[mBEEF] Sc10Sn3Sb3 (space group P31m): density of states within about 0.4 eV of the Fermi level = 0.759 states/eV per atom
[DFT (r2SCAN)] Sr6AuN (space group C2/m), S substituting for N (S_N), 1 of 4 replaced: density of states within about 0.4 eV of the Fermi level = 0.747 states/eV per atom
[DFT (r2SCAN)] Cs3OsO4 (space group I4/mmm), neutral Cs vacancy (8-fold site), 32-atom cell (remark: doubtful: the cell's symmetry or starting geometry may have kept it from a lower structure): density of states within about 0.4 eV of the Fermi level = 0.282 states/eV per atom
[DFT (r2SCAN)] PdAg5Sn2 (space group P3m1), neutral Sn interstitial, 32-atom cell (remark: doubtful: the cell, or its vacuum, may be too small for this result): density of states within about 0.4 eV of the Fermi level = 0.312 states/eV per atom
[DFT (PBEsol)] Fe2Pd5Au (space group Pbam): density of states within about 0.4 eV of the Fermi level = 1.033 states/eV per atom, spin polarisation near the Fermi level = -61.83 %, largest spin moment on one atom = 3.319 μB
[DFT (PBEsol)] CsNiAs (space group P-1): density of states within about 0.4 eV of the Fermi level = 0.594 states/eV per atom
[DFT (PBEsol)] tantalum dioxide (space group P2_1/c): density of states within about 0.4 eV of the Fermi level = 0.148 states/eV per atom
[vdW-DF-cx] Cd4SnS4Se (space group R3m), neutral vacancy on the Cd sublattice (V_Cd) (site 1 of 4), 30-atom supercell: density of states within about 0.4 eV of the Fermi level = 0.160 states/eV per atom
[rVV10] SnPt3Se8 (space group C2/m), Ga substituting for Pt (Ga_Pt) (site 1 of 2), 1 of 6 replaced (remark: doubtful: it relaxed to a cell whose proportions differ from the given one's by over 8%): density of states within about 0.4 eV of the Fermi level = 0.245 states/eV per atom
[HISS] ScPdAuCu (space group I-4m2), Ag substituting for Pd, 1 in 8: density of states within about 0.4 eV of the Fermi level = 0.305 states/eV per atom
[r2SCAN+rVV10] V4CrMn3 (space group P4/mmm), Nb substituting for Cr (Nb_Cr), 1 of 4 replaced (remark: doubtful: the average over energy may be far from the value at the Fermi level itself, and can even change the other way): density of states within about 0.4 eV of the Fermi level = 0.533 states/eV per atom
[hybrid DFT (HSE06)] AuSb (space group Pnma): density of states within about 0.4 eV of the Fermi level = 0.329 states/eV per atom
[r2SCAN+D3(BJ)-ATM] LaPtIn3 (space group I4mm), Sn substituting for In (Sn_In) (9-fold site), 1 of 15 replaced: density of states within about 0.4 eV of the Fermi level = 0.430 states/eV per atom
[DFT (LDA)] CaPd6Sn6 (space group C2/m), In substituting for Sn (site 2 of 3), 1 in 12: density of states within about 0.4 eV of the Fermi level = 0.432 states/eV per atom
[DFT (LDA)] TiCo2Al5 (space group I4/mmm): density of states within about 0.4 eV of the Fermi level = 0.511 states/eV per atom
[hybrid DFT (HSE06)] YScInAl (space group P4mm), Cd substituting for In, 1 in 8: density of states within about 0.4 eV of the Fermi level = 0.436 states/eV per atom
[DFT (r2SCAN)] TaNbMo4P6 (space group P-6m2), neutral Mo-on-Ta antisite defect (Mo_Ta), 48-atom supercell: density of states within about 0.4 eV of the Fermi level = 0.418 states/eV per atom
[hybrid DFT (HSE06)] YPd2Al3 (space group P6/mmm), neutral vacancy on the Y sublattice (V_Y), 54-atom supercell: density of states within about 0.4 eV of the Fermi level = 0.363 states/eV per atom
[DFT (r2SCAN)] Sc4Au2CuGa (space group R-3m): density of states within about 0.4 eV of the Fermi level = 0.671 states/eV per atom
[DFT (PBEsol)] Co3Cu2Al2 (space group R3m), Ir substituting for Co (Ir_Co) (site 1 of 3), 8.33% Ir-doped: density of states within about 0.4 eV of the Fermi level = 0.836 states/eV per atom, spin polarisation near the Fermi level = -40.29 %, net spin moment of the cell = 15.62 μB, largest spin moment on one atom = 1.781 μB
[MS1] Mo3Pd13 (space group Amm2), neutral vacancy on the Mo sublattice (V_Mo) (next to 1 Mo and 11 Pd), 32-atom supercell: density of states within about 0.4 eV of the Fermi level = 0.960 states/eV per atom
[hybrid DFT (HSE06)] Ca2Co3O8 (space group C2/m), F substituting for O (F_O) (site 1 of 3), 1 of 16 replaced: density of states within about 0.4 eV of the Fermi level = 0.018 states/eV per atom, net spin moment of the cell = 5 μB, largest spin moment on one atom = 0.931 μB
[DFT (r2SCAN)] MgNiIn (space group Pnma): density of states within about 0.4 eV of the Fermi level = 0.458 states/eV per atom
[hybrid DFT (HSE06)] B2 PdCu, Hf substituting for Cu (Hf_Cu), 25% Hf-doped (remark: doubtful: the average over energy may be far from the value at the Fermi level itself, and can even change the other way): density of states within about 0.4 eV of the Fermi level = 0.317 states/eV per atom
[DFT (LDA)] RhMoO5 (space group Pmma): density of states within about 0.4 eV of the Fermi level = 0.379 states/eV per atom, largest spin moment on one atom = 0.001 μB
[HISS] SrYPt2P2 (space group P-3m1), neutral vacancy on the Y sublattice (V_Y), 24-atom supercell: density of states within about 0.4 eV of the Fermi level = 0.387 states/eV per atom
[BLYP] Ti3Ir (space group Immm): density of states within about 0.4 eV of the Fermi level = 1.057 states/eV per atom
[SG4] Ta3W3Mo (space group Cm), Bi substituting for W (Bi_W) (site 1 of 3), 1 of 12 replaced: density of states within about 0.4 eV of the Fermi level = 0.681 states/eV per atom
[rVV10] NbW2MoTe8 (space group P3m1), Sc substituting for W (Sc_W) (site 1 of 2), 1 of 6 replaced: density of states within about 0.4 eV of the Fermi level = 0.486 states/eV per atom
[HSEsol] MgNiSi (space group Pnma): density of states within about 0.4 eV of the Fermi level = 0.283 states/eV per atom
[DFT (LDA)] Zr6ON (space group P312): density of states within about 0.4 eV of the Fermi level = 0.757 states/eV per atom
[BEEF-vdW] CaMg4Sn3 (space group P4/mmm): density of states within about 0.4 eV of the Fermi level = 0.254 states/eV per atom